Calculated properties

formula & space group & method & remark & result \\
\hline
monoclinic Cl6 Pu1 Rb2 Tl1 & P2$_1$/c & r2SCAN+rVV10 shifted to the HSE06 gap & - & refractive index at long wavelengths 1.66; electronic permittivity 2.76; refractive index at 589 nm 1.68; birefringence at long wavelengths 0.009; birefringence at 589 nm 0.009; Abbe number 46 \\
tetragonal ordered Ba$_{0.25}$Sr$_{0.75}$MoO$_3$ & P4/nmm & r2SCAN+U & - & electron mass (in the ab plane) 3.2 m_e; electron mass (along c) 10 m_e \\
orthorhombic N4 Pu1 Sr3 & Fmm2 & r²SCAN & - & electron density of states mass 1.9 m_e; effective density of conduction states at 300 K 6.4e+19 per cm³; distance to the next conduction band of its spin 0.28 eV; distance to the conduction bottom of the other spin 1.04 eV; hole mass 1.3 m_e; hole density of states mass 1.2 m_e \\
CaMgPd2Al2 & P-3m1 & r²SCAN & - & states at the Fermi level per eV per atom of its element (Ca 3d) 0.34; states at the Fermi level per eV per atom of its element (Pd 4d) 0.18; states at the Fermi level per eV per atom of its element (Al 3p) 0.64 \\
monoclinic Co2 Mn3 S8 & C2/m & r²SCAN & - & hole mass (at 2° from a) 1.1 m_e; hole mass (along b) 2.2 m_e; hole mass (at 2° from the normal to the ab plane) 6.1 m_e \\
tetragonal Cr2 Mn1 V3 & P4/mmm & r²SCAN & - & net magnetic moment 0.23 μB/atom \\
triclinic C$_7$H$_9$BrClNO$_4$ & P-1 & r2SCAN+rVV10 & - & gap slope with pressure -54.4 meV/GPa; computed gap slope with log volume 0.66 eV; computed least direct gap slope with log volume 0.48 eV; hydrostatic bulk modulus 12.1 GPa \\
tetragonal Cr4 N1 & I4$_1$md & r²SCAN & - & resistivity times mean free path along worst axis 39.3 ×10⁻¹⁶ Ω m² \\
monoclinic Ba2 Bi4 In2 Mg1 & C2/m & r2SCAN+rVV10 & - & states at the Fermi level per eV per atom of its element (Ba 5d) 0.18; states at the Fermi level per eV per atom of its element (In 5s) 0.14; states at the Fermi level per eV per atom of its element (In 5p) 0.20; states at the Fermi level per eV per atom of its element (Bi 6s) 0.022; states at the Fermi level per eV per atom of its element (Bi 6p) 0.20 \\
triclinic In1 K1 Se3 Si1 & P-1 & r2SCAN+rVV10 & - & electrons per atom (filled shells, Se 4p) 4.6; band centre from the valence band top (filled shells, Se 4p) -2.97 eV \\
monoclinic C$_7$H$_6$O$_2$ & P2$_1$/c & r2SCAN+rVV10 & - & computed least direct gap 3.10 eV \\
triclinic CdC$_2$O$_4$·3H$_2$O & P-1 & r2SCAN+rVV10 & - & energy above hull 37 meV/atom; cohesive energy 4.35 eV/atom; density 2.83 g/cm³ \\
SrAg3Ga2 & P6/mmm & r²SCAN & - & volume 20.8 Å³/atom \\
tetragonal Ag1 Ba2 Ge3 Pt4 & P-4m2 & r²SCAN & - & interband ε2 (0.5 eV) 69; interband ε2 (0.75 eV) 38; interband ε2 (1 eV) 25; interband ε2 (1.25 eV) 16; interband ε2 (1.5 eV) 16; interband ε2 (2 eV) 12 \\
monoclinic Pd2 Rh1 Sc8 & C2/m & r²SCAN & - & plasma frequency 1.69 eV; rms Fermi velocity 1.59 ×10⁵ m/s; resistivity times mean free path 30.1 ×10⁻¹⁶ Ω m²; lowest plasma frequency 1.36 eV; highest plasma frequency 1.99 eV; resistivity times mean free path along best axis 22.7 ×10⁻¹⁶ Ω m² \\
rhombohedral Bi1 Cl8 Tl1 Zn2 & R-3 & r2SCAN+rVV10 shifted to the HSE06 gap & - & refractive index at 589 nm (across c) 2.02; refractive index at 589 nm (along c) 2.04 \\
trigonal Ag2 F9 K3 Pb1 & P-3m1 & r²SCAN & - & formation energy -2.23 eV/atom \\
monoclinic As2 Co1 Ni1 Zr4 & Pm & r²SCAN & metallic, and in good metals electrons carry most of the heat & bulk over shear modulus 1.74; longitudinal sound speed 5.87 km/s; transverse sound speed 3.35 km/s; mean sound speed 3.72 km/s; Debye temperature 425 K; minimum lattice thermal conductivity 1.0 W/(m K) \\
orthorhombic B4 Cr3 V3 & Amm2 & r²SCAN & metallic, and in good metals electrons carry most of the heat & bulk over shear modulus 1.34; longitudinal sound speed 9.63 km/s; transverse sound speed 5.89 km/s; mean sound speed 6.50 km/s; Debye temperature 922 K; minimum lattice thermal conductivity 2.7 W/(m K) \\
Hf2IrGe2 & C2/m & r²SCAN & - & interband ε2 (0.5 eV) 40; interband ε2 (0.75 eV) 28; interband ε2 (1 eV) 26; interband ε2 (1.25 eV) 23; interband ε2 (1.5 eV) 22; interband ε2 (2 eV) 20 \\
orthorhombic magnesium telluromolybdate & P2$_1$2$_1$2 & r2SCAN + SOC & - & valence spin splitting 22 meV; conduction spin splitting 18 meV; conduction spin splitting coefficient α 0.28 eV Å \\
monoclinic O6 Pt1 Y2 Zn1 & P2$_1$/c & r²SCAN & - & elastic constant (C46) -3.4 GPa \\
monoclinic Ba1 Pt1 Sn1 & C2/m & r²SCAN & - & states at the Fermi level 0.44 per eV per atom \\
hexagonal Ho1 Li1 Sn1 & P6$_3$mc & r²SCAN & - & reflectance (450 nm) 39 %; reflectance (550 nm) 49 %; reflectance (633 nm) 54 %; reflectance (650 nm) 54 % \\
CaNiCuSi & R3m & r²SCAN & - & unscreened plasma energy of free electrons 5.35 eV; least unscreened plasma energy over polarisations 1.93 eV; lowest plasmon 13.58 eV; plasmonic quality −ε1/ε2 at 633 nm 0.49; sunlight absorbed by an opaque piece 39 %; daylight through a 10 nm film 48 % \\
RbAg3GeS4 & P21/m & r2SCAN+rVV10 & - & mean electron effective mass 0.32 m_e \\
rhombohedral Sb1 Sn2 Te1 & R-3m & r2SCAN+rVV10 & - & resistivity times mean free path along worst axis 11.9 ×10⁻¹⁶ Ω m² \\
cubic Cl6 Cr1 Cs2 Rb1 & Fm-3m & r2SCAN+U+rVV10 & - & distance to the next valence band of its spin 0.00 eV \\
monoclinic C$_7$H$_4$IN & P2$_1$/c & r2SCAN+rVV10 & - & hole mass (along b) 1.8 m_e; hole mass (at 10° from a) 9.6 m_e \\
tetragonal Ir1 Ni2 Ti1 & P4/mmm & r²SCAN & - & mean interband ε2 from 800 to 2500 nm 33 \\
monoclinic Ni1 Zn11 Zr1 & C2/m & r²SCAN & - & states at the Fermi level 0.29 per eV per atom \\
rhombohedral At1 La1 S1 & R-3m & r2SCAN+rVV10 & - & band centre from the valence band top (filled shells, At 6p) -1.32 eV \\